Computed values

The Pt interstitial (Pt_i) in 4H-SiC (4H polytype, charge +1, spin 1/2, about C1 symmetry, nucleus: C with 4 Si at 1.88 to 1.90 Å, 2.99 Å from the atom with the most spin) was studied in DD-PBE0 on HSE06 geometries, where its ¹³C isotropic hyperfine parameter a_iso equals 21.1 MHz, its dipolar part of the ¹³C hyperfine interaction, (A∥ − A_iso)/2 equals 3.61 MHz and its spin density integrated over the atom's Voronoi cell equals 0.035 electrons.

Within r2SCAN on HSE06 geometries, Be on C's site next to a vacancy of C in C in Fd-3m (charge -2, spin 1, about C3v symmetry, nucleus: C with 4 C at 1.51 to 1.55 Å, 1.51 Å from the atom with the most spin, mean of 6 alike) (remark: in a test radical the isotropic part was over 25% off the all-electron value) is found to have a ¹³C isotropic hyperfine parameter a_iso of -6.63 MHz and a dipolar part of the ¹³C hyperfine interaction, (A∥ − A_iso)/2 of 1.05 MHz.